Calculated properties

We ran r2SCAN on diffusion of silicon-site tin via silicon vacancies in diamond cubic Si (Fd-3m) (path: the lowest for long-range travel, charge -1) (remark: this method missed its lab check) and found that its lowest principal value of the saddle's elastic dipole less the ground state's orientation average (positive if it expands the crystal) is -15.8 eV, its middle principal value of the saddle's elastic dipole less the ground state's orientation average (positive if it expands the crystal) is 1.1 eV and its highest principal value of the saddle's elastic dipole less the ground state's orientation average (positive if it expands the crystal) is 7.0 eV.
When layered hexagonal phase of GaN with a dysprosium cation fraction of 25%, constrained to stay flat (zero external stress, random alloy modelled by one Ga₃₆Dy₁₂N₄₈ SQS) is calculated with r²SCAN+rVV10 (remark: not checked against measurements), the lattice constant a is 3.477 Å and the lattice constant c is 4.784 Å.
We ran scalar-relativistic Hartree-Fock on a pair of neutral Mo and Hf atoms in vacuum (lowest potential curve found, separated-atom asymptote set to zero) (remark: not checked against measurements; lacks spin-orbit coupling, which matters here) and found that its interaction energy (1.1 Å apart) is 132.7 eV, its interaction energy (1.2 Å apart) is 82.66 eV, its interaction energy (1.3 Å apart) is 51.90 eV, its interaction energy (1.4 Å apart) is 32.84 eV, its interaction energy (1.5 Å apart) is 20.90 eV and its interaction energy (1.6 Å apart) is 13.33 eV.
We ran PBEsol (partly with r²SCAN force constants) + T-matrix and Boltzmann transport on a molybdenum-on-aluminum substitution in wurtzite AlN (P6₃mc) ([defect] = 1×10²⁰ cm⁻³, q = +3, ignoring scattering from mobile carriers) (remark: the same calculation in r2SCAN missed its lab check on dopants that give free carriers; the defect's scattering is probably a little low; from a small supercell, whose images affect the defect strongly) and found that its mean phonon-defect scattering rate from the force-constant change alone (2 THz) is 0.59 ns⁻¹, its mean phonon-defect scattering rate from the force-constant change alone (3 THz) is 2.9 ns⁻¹, its mean phonon-defect scattering rate from the force-constant change alone (4 THz) is 8.7 ns⁻¹, its mean phonon-defect scattering rate from the force-constant change alone (6 THz) is 46 ns⁻¹, its mean phonon-defect scattering rate from the force-constant change alone (8 THz) is 110 ns⁻¹ and its mean phonon-defect scattering rate from the force-constant change alone (12 THz) is 170 ns⁻¹.
We ran r2SCAN on H at an interstitial site in amorphous In-Ga-Zn oxide (In:Ga:Zn = 1:4:1 at. ratio) (mean of the values at the individual sites) (remark: a learned potential made the glass; not checked against measurements; some of its traps are shallow in r2SCAN, and may ionise in a larger cell) and found that its energy as a hydroxyl beside two trapped electrons less that as a hydride (charge -1) is -0.28 eV.
When polar Pca2₁ ZrO₂ containing Ca on 3.12% of cation sites together with compensating O-site vacancies on 1.56% of O sites (+2% biaxial strain relative to the polar phase's (111) plane, lowest-energy orientation for this phase, one Zr₃₁CaO₆₃ SQS cell) is calculated with r²SCAN+rVV10 (remark: not checked against measurements), the shortest edge of the pseudocubic cell is 5.107 Å, the middle edge of the pseudocubic cell is 5.132 Å and the longest edge of the pseudocubic cell is 5.317 Å.
When substitutional As at a top-layer Al site of the Al/Co-terminated CoAl(110) surface is calculated with BEEF-vdW on rescaled rev-vdW-DF2 geometries (remark: the same calculation in rev-vdW-DF2 missed its lab check on pure metals), the substitution energy (As taken from gaseous AsH3 minus 3/2 H2, Al returned to solid Al) is -0.92 eV and the segregation energy (from the like site 4.1 Å deep, negative if this site is favored) is -1.66 eV.
We ran HSE06 on Ga and Lu co-doped wurtzite AlN (8.33% and 8.33% of cation sites, respectively) (unstressed single-domain crystal, disorder represented by a single Al₄₀Ga₄Lu₄N₄₈ quasirandom cell) (remark: not checked against measurements) and found that its piezoelectric constant e33 is 1.57 C/m², its piezoelectric constant e31 is -0.59 C/m², its piezoelectric constant e15 is -0.33 C/m² and its piezoelectric constant e31,f of a clamped film is -1.14 C/m².
We ran HSE06 on r²SCAN geometries on an O atom (bonded to 2 Ga and 1 Zn; 3.00 Å from the defect) at an O vacancy holding two H (charge +2; as one H on metal and a hydroxyl; the missing O was bonded to 1 In, 1 Ga and 1 Zn; nearest metals Ga at 1.8 Å, In at 2.1 Å, Zn at 2.6 Å, Ga at 3.1 Å and Zn at 3.8 Å) in low-density a-InGaZnO₄ model with ρ = 4.75 g·cm⁻³ (remark: such values missed their lab check; a learned potential made the glass) and found that its quadrupole coupling C_Q of ¹⁷O is 5.59 MHz.
When the reaction HfCp2Me2 → Hf(C5H5)2Me* + Me* (HfCp2Me2 = bis(cyclopentadienyl)dimethylhafnium) on amorphous TiO₂ surface with an OH density of 4.1 nm⁻² (1.46 nm² periodic slab, gas held at 10 Pa) is calculated with transition-state theory on HSE06-D3(BJ)//r²SCAN+rVV10 (remark: r2SCAN+rVV10 missed its lab check on sticking probabilities; a lower path may exist; one patch of a glass that a learned potential made; the product can fall back, so it assumes a further step that takes 1 s; with estimated vibrations), the log10 of the net rate per site in s⁻¹, ignoring competing reactions (150 °C) is 2.3, the log10 of the net rate per site in s⁻¹, ignoring competing reactions (250 °C) is 0.0, the log10 of the net rate per site in s⁻¹, ignoring competing reactions (350 °C) is -2.6 and the log10 of the net rate per site in s⁻¹, ignoring competing reactions (450 °C) is -4.4.
We ran transition-state theory on r²SCAN+rVV10 on the reaction Ru(tmm)(CO)3 → Ru(tmm)(CO)2* + CO* (Ru(tmm)(CO)3 = tricarbonyl(trimethylenemethane)ruthenium) at a full inhibitor layer of 1-octanethiol (bound by OctSH → C8H17S* + ½ H2; 6.1 per nm²) on bare Cu(111) (1.48 nm² cell, gas at 10 Pa) (remark: not checked against measurements; a surface atom is drawn up, over an unknown barrier; an inhibitor lifts off the surface, over an unknown barrier; from a constrained structure, not a true saddle; includes a rearrangement of the surface; the inhibitors move aside, over an unknown barrier; with estimated vibrations) and found that its Arrhenius activation energy of the reaction from the adsorbed state (250 °C) is 5.56 eV, its log10 of the prefactor of the reaction from the adsorbed state in s⁻¹ (250 °C) is 13.0, its log10 of the rate constant of the reaction from the adsorbed state in s⁻¹ (250 °C) is -40.6 and its log10 of the reaction probability per collision (250 °C) is -56.2.
When a polar o-phase (Pca21) ZrO₂ (111) film with 5 layers of metal ions and vacuum on both sides (bulk P along [001], 1 surface oxygen per face per 46 Å² cell replaced, each by 2 fluorine atoms) is calculated with r²SCAN+rVV10 (remark: not checked against measurements; it may have no barrier to the lower form; only metastable), the mean bond length of O bound to 4 cations (at the polarization's positive face) is 2.18 Å and the mean Bader charge of O bound to 4 cations (at the polarization's positive face) is -1.35 e.